Computed values

When hafnium–oxygen bond rupture by H2O2 in water, with the oxygen–oxygen bond preserved, for the HfF3–OSi(OH)3 cluster representing hafnium silicate (with 3 extra explicit water molecules and 1 M etchant, route where the new group first attaches to the metal) is calculated with PBE0-D3(BJ)/SMD//B3LYP-D4 (remark: this method missed its lab check; the change with temperature is unreliable; B3LYP-D4 and ωB97M-V disagree, so the saddle may be misplaced; the metal has fewer neighbors than in many solids, so may react far more easily than its film; the metal may hold too few waters; ωB97M-V's barriers on metals are below measured ones; forms with a further bridge, which can be much lower, were left out), the log₁₀(k_TST/s⁻¹) per bond (80 °C, [etchant] = 1 M) is 5.8. We ran TASK on Zn_Hf near the a-HfO2/a-InGa3Zn2O8 interface (at a depth of 0.1 Å in amorphous InGa3Zn2O8 from interface 1, 6-fold coordinated by O) (remark: one site in one model; includes a wider rearrangement of the stack; involves a charge at which the stack's own anions bond to each other; not converged with the cell's size; the same calculation in HSE06 missed its lab check) and found that its effective correlation energy U_eff at charge state +1 is 1.56 eV and its effective correlation energy U_eff at charge state 0 is -0.05 eV. When a bilayer of WSiGeN4 (N-Ge-N-W-N-Si-N from the bottom) on WSi2N4 in AbBcBbA CaAbAaC stacking (sites lettered from the bottom, anions in capitals, strained to a common lattice) is calculated with rev-vdW-DF2 (remark: not checked against measurements), the ΔE relative to AbBcBbA BcCaCcB stacking is 4.80 meV per unit cell, the vertical separation between the closest atomic planes of neighboring layers is 2.963 angstrom, the change in electrostatic potential from the bottom vacuum to the top vacuum is 456.2 mV, the interlayer shear mode frequency in the rigid-layer approximation is 13.6 cm^-1 and the ω_LBM (rigid layers) is 26.0 cm^-1. We ran r²SCAN molecular dynamics on the recoil ejection of Hf from the surface of amorphous HfO2 with 6.7 OH per nm², then with OH replaced by Cl at 3.3 per nm² (kick along the outward normal to the Hf atom, which has 5 Hf-O and 2 Hf-Cl bonds to the surface and lies 3.39 Å below the highest atom, 1.19 nm² cell at 0 K, one trajectory after a recoil of 15.57 eV, the departing fragment being the kicked atoms with any ligands that hung on them, less any that have broken away) (remark: may be off, as the trajectory didn't conserve energy well; a learned potential made the glass) and found that its out-of-plane kinetic energy of the departing fragment at 13.3 fs is 13.13 eV, its out-of-plane kinetic energy of the departing fragment at 28.3 fs is 8.90 eV, its out-of-plane kinetic energy of the departing fragment at 44.8 fs is 5.79 eV, its out-of-plane kinetic energy of the departing fragment at 67.3 fs is 3.70 eV, its out-of-plane kinetic energy of the departing fragment at 95.8 fs is 2.48 eV and its out-of-plane kinetic energy of the departing fragment at 128.5 fs is 1.89 eV.